Calculated properties

compound, symmetry, method, result, measured
Ba3Cr2Se6, R-3c, r2SCAN meta-GGA, calculated energy gap 1.05 eV, -
CuAu-type GaInAs2, -, Boltzmann equation in r2SCAN, "fraction of the phonon thermal conductivity carried by interband tunneling at 300 K (r2SCAN BTE) 0.24 %; κph anisotropy ratio (max/min, 300 K, r2SCAN-BTE) 1.15; lowest principal lattice thermal conductivity at 300 K from the phonon Boltzmann equation with r2SCAN force constants 19.31 W/(m K); mean relative spectral width of the phonon modes at 300 K from Boltzmann transport theory at the r²SCAN level 0.80 %; κl,avg at T = 300 K (r²SCAN) 21.2 W/(m K)", "In0.5Ga0.5As (alloy, F-43m): thermal conductivity 0.05 W/(cm K), or 5 W/(m K) (polycrystal, lattice part, minimum of the alloy series)"
TiGeO3, No. 148, r2SCAN+U+rVV10, D_calc 4.05 g/cc; energy relative to competing phases 119 meV per atom, -
Sr2Sn, Pnma, HSE06 hybrid DFT, net magnetization 0.00 μ_B/atom, -